Simulation summary

Compound  System  Functional  Remark  Initial-state Ga 1s binding energy relative to the average for gallium in the defect-free film [eV]  Initial-state gallium 1s core-electron binding energy minus that of the same atom without the defect [eV]
amorphous Ga-Zn oxide (Ga:Zn = 1:5)  Ga atom (bonded to 4 O; 2.64 Å from the defect) at interstitial H (charge +1; as a hydroxyl; nearest metals Zn at 2.4 Å, Ga at 2.5 Å, Zn at 2.6 Å, Ga at 2.6 Å and Zn at 2.8 Å)  r2SCAN  not checked against measurements; a learned potential made the glass; without the cell's charged background, about 0.2 eV higher per unit of positive charge; with the core hole its sign may differ  0.09  0.20
amorphous mixed oxide of indium, gallium and zinc in the atomic proportions 1:2:1  Ga atom (bonded to 4 O; 4.00 Å from the defect) at interstitial H (charge -1; as a hydroxyl; nearest metals Ga at 2.3 Å, Ga at 2.4 Å, In at 2.5 Å, Ga at 2.6 Å and In at 2.9 Å)  r2SCAN  not checked against measurements; a learned potential made the glass; metals trap two of the electrons, and in HSE06 such forms are almost never as stable as charge +1; includes a lasting rearrangement of the glass; without the cell's charged background, about 0.2 eV higher per unit of positive charge; with the core hole its sign may differ  0.17  -0.05
amorphous In-Ga oxide (In:Ga = 1:2)  Ga atom (bonded to 4 O; to 5 O without the defect; 2.22 Å from the defect) at an O vacancy (charge +2; the missing O was bonded to 2 In and 1 Ga; nearest metals Ga at 2.2 Å, In at 2.5 Å, Ga at 2.5 Å, In at 2.9 Å and In at 3.5 Å)  r2SCAN  not checked against measurements; a learned potential made the glass; without the cell's charged background, about 0.2 eV higher per unit of positive charge; with the core hole its sign may differ  -0.10  0.18
amorphous ternary oxide containing gallium and zinc in a mole ratio of 2 to 1  Ga atom (bonded to 5 O; to 4 O without the defect; 2.43 Å from the defect) at interstitial H (charge -1; as a hydroxyl; nearest metals Ga at 2.4 Å, Zn at 2.7 Å, Ga at 2.8 Å, Ga at 3.0 Å and Ga at 3.0 Å)  r2SCAN  not checked against measurements; a learned potential made the glass; metals trap two of the electrons; without the cell's charged background, about 0.2 eV higher per unit of positive charge; with the core hole its sign may differ  -0.26  -0.42
amorphous mixed oxide of indium, gallium and zinc in the atomic proportions 2:3:1  Ga atom (bonded to 5 O; to 4 O without the defect; 2.74 Å from the defect) at an O vacancy with one H 6.0 Å away (charge -1; as H on metal; the missing O was bonded to 1 In and 2 Ga; the metals nearest to the vacant site are In at 2.0 Å, Zn at 2.3 Å, Ga at 2.5 Å, Ga at 3.0 Å and In at 3.1 Å)  r2SCAN  not checked against measurements; a learned potential made the glass; it may ionize in a larger cell; metals trap two of the electrons, and in HSE06 such forms are almost never as stable as charge +1; without the cell's charged background, about 0.2 eV higher per unit of positive charge; with the core hole its sign may differ  0.35  0.36
amorphous In-Ga-Zn oxide (In:Ga:Zn = 1:3:2)  Ga atom (with a share of the trapped electrons; neighbours O at 1.92, 1.93 and 1.94 Å; nearest metal Zn at 2.56 Å; 1.55 Å from the defect) at an O vacancy (charge 0; the missing O was bonded to 2 Ga and 2 Zn; nearest metals Zn at 1.5 Å, Ga at 1.5 Å, Zn at 2.3 Å, Ga at 2.3 Å and Ga at 3.5 Å)  r2SCAN  not checked against measurements; a learned potential made the glass; with the core hole its sign may differ  -0.03  -0.26
amorphous ternary oxide containing gallium and zinc in a mole ratio of 1 to 2  Ga atom (bonded to 4 O; to 5 O without the defect; 2.50 Å from the defect) at an O vacancy holding one H (charge +1; as H on metal; the missing O was bonded to 3 Ga; nearest metals Ga at 1.8 Å, Ga at 1.9 Å, Ga at 2.5 Å, Zn at 3.4 Å and Zn at 3.6 Å)  r2SCAN  not checked against measurements; a learned potential made the glass; includes a lasting rearrangement of the glass; without the cell's charged background, about 0.2 eV higher per unit of positive charge; with the core hole its sign may differ  0.26  -0.18
amorphous Ga2O3 (a-Ga2O3)  Ga atom (with a share of the trapped electrons; neighbours O at 1.90, 1.90 and 1.94 Å; H at 2.13 Å; nearest metal Ga at 2.41 Å; 1.68 Å from the defect) at an O vacancy holding one H (charge -1; as H on metal; the missing O was bonded to 3 Ga; nearest metals Ga at 1.7 Å, Ga at 1.7 Å, Ga at 2.0 Å, Ga at 3.3 Å and Ga at 3.3 Å)  r2SCAN  not checked against measurements; a learned potential made the glass; metals trap two of the electrons; without the cell's charged background, about 0.2 eV higher per unit of positive charge; with the core hole its sign may differ  -0.53  -0.28